R-3m TlBiS2 (01-12) on top of F-43m GaAs (100), fit 4 / r²SCAN+rVV10 / shortest nearest-neighbour distance across the interface: 2.31 Å / interface dipole Δ: -0.842 eV
R-3m Ba3P2O8(0001) on R-3m Ba3As2O8(0001) / r²SCAN+rVV10 with HSE06 band edges / VBO (Ba3P2O8 − Ba3As2O8): 0.224 eV / CBO (Ba3P2O8 − Ba3As2O8): 1.01 eV
Fm-3m AcH2 (111) on top of F-43m GaAs (111)B, fit 2 / r²SCAN+rVV10 / shortest nearest-neighbour distance across the interface: 3.17 Å / interface dipole Δ: -2.97 eV
Fm-3m TiC(100) on Im-3m W(110) / r²SCAN+rVV10 / ideal work of separation: 4.51 J/m² / shortest nearest-neighbour distance across the interface: 2.12 Å / work function difference (TiC minus W): -0.406 eV